Computed values

According to r2SCAN, orthorhombic intermetallic Y3V4Ni2 (No. 70) has an E_f of 0.05 eV atom⁻¹.
According to r2SCAN, cubic intermetallic MoNi2Cu (No. 225) has an E_f of 0.14 eV atom⁻¹.